First-principles data

## Be substituting for Ru in amorphous Ru37Ta37N26, mean of the per-site values
r2SCAN results
remark: not checked against measurements; a learned potential made the glass; only 2 sites gave a value; sites were chosen for an easy hop of the host's atom
barrier to hop into a neighbouring Ru vacancy: 0.83 eV

## B on Ru's site in amorphous Ru37Ta37N26, mean over sites
r2SCAN results
remark: not checked against measurements; a learned potential made the glass; some hops don't start from their lowest state; only 2 sites gave a value; sites were chosen for an easy hop of the host's atom
barrier to hop into a neighbouring Ru vacancy: 1.02 eV

## Zn substituting for Ru in amorphous Ru50Zr50, mean of the per-site values
r2SCAN results
remark: not checked against measurements; a learned potential made the glass; sites were chosen for an easy hop of the host's atom
barrier to hop into a neighbouring Ru vacancy: 1.04 eV

## Li substituting for Ru in amorphous Ru50Zr50, mean of the per-site values
PBEsol on r2SCAN geometries results
remark: not checked against measurements; a learned potential made the glass; some hops end in hardly any well; sites were chosen for an easy hop of the host's atom
barrier to hop into a neighbouring Ru vacancy: 0.58 eV